DFT results

formula	symmetry	system	method	remark	result
TaW5Mo2	I4/mmm	-	EAM (force field)	without LO-TO splitting	top optical phonon 265 cm⁻¹
NbTiGe	P-62m	-	BLYP	doubtful: the average over energy may be far from the value at the Fermi level itself, and can even change the other way	density of states within about 0.2 eV of the Fermi level 0.809 states/eV per atom
alpha-Sn	Fd-3m	+0.5% biaxial strain in the (110) plane	PET-OMat-S (machine-learned potential)	-	energy relative to the unstrained cell 0.377 meV/atom; mean in-plane stress, positive in tension 0.316 GPa
MnPt2Ni9	P-3m1	-	PET-OMat-S (machine-learned potential)	-	energy of formation -0.09 eV per atom
2H-silicon carbide	-	applied [11-20]–[1-100] shear of +2.25%	mBEEF	-	energy relative to the unstrained cell 3.503 meV/atom; shear stress 4.868 GPa
V6MoRh	Cmmm	-	LDA	-	volume 12.9 Å³ per atom
aluminum niobate	F-43m	-	r2SCAN+D3(BJ)-ATM	-	volume 23.5 Å³ per atom
Th2NAsO	P3m1	-	r2SCAN	-	computed band gap 1.18 eV
TaPt2	Immm	-	PBEsol	-	lowest optical phonon at the zone centre (negative if imaginary) 109.6 cm⁻¹
In2Ga3BSb6	Pmm2	-	PET-MAD-S 1.6 (machine-learned potential)	-	shear modulus (Hill average) 29.01 GPa; Young's modulus (Hill average) 73.30 GPa; Poisson's ratio (Hill average) 0.263; Vickers hardness (empirical estimate) 4.381 GPa; longitudinal speed of sound in a polycrystal 3.985 km/s; transverse speed of sound in a polycrystal 2.259 km/s
Ga2Al3N3P2	R3m	-	r2SCAN+SOC	-	volume 14.2 Å³ per atom
Ca2Ir2AlSi	P4mm	-	LDA	-	computed band gap 0.00 eV
YRu2AlSi	I4mm	-	MACE-MPA-0 (machine-learned potential)	-	bulk modulus 122 GPa
Au4Ag	I4/mmm	-	PET-OMat-S (machine-learned potential)	-	bulk modulus 123 GPa
Ta5W	P-3m1	-	SCAN	-	density of states within about 0.2 eV of the Fermi level 1.122 states/eV per atom
Ba2SH2	I4/mmm	-	optB88-vdW	-	highest zone-centre vibration of the computed cell 943.0 cm⁻¹
HgCu4	I4/m	+2% uniaxial strain along [110], other dimensions held	PBEsol	-	lowest optical phonon at the zone centre (negative if imaginary) 101.6 cm⁻¹
CaLaZn3In	P3m1	using the BaLaZn3In cell parameters	PBEsol	-	mean distance to the nearest neighbour 2.945 Å; mean distance from the Ca site to its 14 nearest neighbours 3.560 Å
InGa4AlSb6	P3m1	uniaxially strained by -1.5% along [11-20]	r2SCAN	-	mean transverse strain 0.348 %
MoSi2-type Au2Al	I4/mmm	(001)-plane biaxial strain: +0.5%	PBEsol	without LO-TO splitting	top optical phonon 195 cm⁻¹
Hf2SnS4Se2	Cm	-	r2SCAN+rVV10+SOC	-	energy of mixing from Sn3S4Se2 and Hf3S4Se2 in the Cm structure 44.28 meV/atom
AuCuF6	R-3	-	HISS	-	computed smallest direct gap 1.384 eV
AlBAsSb	Pmm2	(001)-plane biaxial strain: +0.5%	r2SCAN	-	longest distance from As to its first shell of neighbours 2.434 Å; strain normal to the (001) plane -0.333 %
Mg4GeSe5	I4/m	(001)-plane biaxial strain: +1.5%	PBEsol	doubtful: two programs disagree under PBEsol	mean electronic relative permittivity 11.16; long-wavelength refractive index (mean over directions) 3.340